DFT results

| formula | symmetry | system | functional | mean screening shift of B 1s [eV] |
|---|---|---|---|---|
| AlSb(BO3)2 | C2 | element: B | r²SCAN | 3.06 |